Simulation summary

Crystal & Symmetry & Theory & Result & lab value \\
\hline
In2GaB2N5 & Cm & r2SCAN & density 6.360 g/cm³; mean distance to the nearest neighbour 1.747 Å; lattice constant a 15.55 Å; lattice constant b 3.007 Å; lattice constant c 4.563 Å; β of the conventional cell 106.8 ° & - \\
GeNb3C3Sn & Amm2 & PBEsol & density 6.339 g/cm³; mean distance to the nearest neighbour 2.156 Å; lattice constant a 3.429 Å; lattice constant b 7.444 Å; lattice constant c 10.39 Å; mean distance from the Nb site to its first shell of neighbours 2.086 Å & - \\
GaZrSc & I4mm & PBEsol & density 5.734 g/cm³; mean distance to the nearest neighbour 2.907 Å; lattice constant a 3.178 Å; lattice constant c 11.81 Å; mean distance from the Ga site to its 12 nearest neighbours 2.998 Å & - \\
Zn4In3HgAl4 & I4mm & r2SCAN & density 6.715 g/cm³; mean distance to the nearest neighbour 2.675 Å; lattice constant a 5.679 Å; lattice constant c 14.02 Å; mean distance from In to its 13 nearest neighbours 3.170 Å; mean distance from Hg to its 13 nearest neighbours 3.176 Å & - \\
ZrTi2Sr3O9 & P-3m1 & HSE06 & density 5.235 g/cm³; mean distance to the nearest neighbour 2.116 Å; lattice constant a 5.614 Å; lattice constant c 6.900 Å; mean distance from the Zr site to its 6 nearest neighbours 2.060 Å & - \\
Zn3Al3SbAs2Se3 & Cm & HSE06 & density 4.514 g/cm³; mean distance to the nearest neighbour 2.462 Å; lattice constant a 7.085 Å; lattice constant b 12.28 Å; lattice constant c 7.051 Å; β of the conventional cell 109.5 ° & - \\
Cu2RhW & P4/mmm & r2SCAN & density 12.94 g/cm³; mean distance to the nearest neighbour 2.607 Å; lattice constant a 3.686 Å; lattice constant c 3.908 Å; mean distance from the W site to its 12 nearest neighbours 2.660 Å & - \\
RaBa5As3I3 & Cm & HSE06 & density 4.898 g/cm³; mean distance to the nearest neighbour 3.374 Å; lattice constant a 8.419 Å; lattice constant b 14.58 Å; lattice constant c 8.841 Å; β of the conventional cell 108.5 ° & - \\
V2MoC2 & R-3m & r2SCAN & density 6.875 g/cm³; mean distance to the nearest neighbour 2.034 Å; lattice constant a 2.987 Å; lattice constant c 20.81 Å; mean distance from the Mo site to its 6 nearest neighbours 2.190 Å & - \\
AlGa2YN4 & Pmm2 & r2SCAN & density 5.159 g/cm³; mean distance to the nearest neighbour 1.959 Å; lattice constant a 3.293 Å; lattice constant b 6.864 Å; lattice constant c 4.434 Å; mean distance from the Y site to its 4 nearest neighbours 2.224 Å & - \\
NiIrSi2 & Pmn21 & r2SCAN & density 9.627 g/cm³; mean distance to the nearest neighbour 2.349 Å; lattice constant a 3.447 Å; lattice constant b 5.226 Å; lattice constant c 5.881 Å; mean distance from the Ni site to its 10 nearest neighbours 2.563 Å & - \\
CdP2O6 & P-31m & r2SCAN & density 5.130 g/cm³; mean distance to the nearest neighbour 1.769 Å; lattice constant a 4.529 Å; lattice constant c 4.928 Å; mean distance from the Cd site to its 6 nearest neighbours 2.296 Å & CdP2O6 (orthorhombic, P212121): density 3.88 g/cm³ (X-ray diffraction) \\